First-principles data

BLYP predicts that tetragonal FeCsF<sub>4</sub> [P4/nmm] (remark: not the ground state) has a calculated max. energy gap near E<sub>F</sub> of 0.261 eV and a calculated ε(lowest unoccupied) − ε(highest occupied) of 0.261 eV.
HSE06 gives the (10-10) surface of ScPd2AgGa2 [P-3m1] (7.6 Å film) a calculated band gap of 0.00 eV.
r2SCAN gives orthorhombic AgNi<sub>2</sub>Co<sub>2</sub>Nb [Imm2] (remark: doubtful) a cell volume per atom of 12.6 Å^3/atom.
HSE06 predicts that an antimony atom occupying a phosphorus lattice site (Sb<sub>P</sub>) in trigonal Cd<sub>2</sub>RbCsP<sub>2</sub> [P-3m1] (substitution level 1/8) has a substitution energy E<sub>sub</sub> of -0.08 eV.
LDA predicts that a tellurium atom occupying a phosphorus lattice site (Te<sub>P</sub>) (next to 4 Al) in trigonal Al<sub>5</sub>GaN<sub>3</sub>P<sub>3</sub> [P3m1] (substitution level 1/12) (remark: doubtful: it includes the strain energy of another functional's geometry) has a substitution energy E<sub>sub</sub> of 1.74 eV.
HSE06 predicts that a (010) film of Cs2HOCl (about 9 Å thick (on the ordered crystal's own axes), with Tl for the outermost Cs) has a calculated band gap of 4.61 eV.
PBEsol predicts that a lead atom occupying a tin lattice site (Pb<sub>Sn</sub>) (next to 2 Ge and 2 Si) in triclinic SnGe<sub>4</sub>Si [P1] (substitution level 1/4) has a mean density of states in a window of roughly ±0.4 eV centred on E<sub>F</sub> of 0.070 states/eV per atom.
HSE06 gives Te substituting for As in In2Ga5As2Sb5 [Imm2] (1 in 4) a calculated ε(lowest unoccupied) − ε(highest occupied) of 0.000 eV.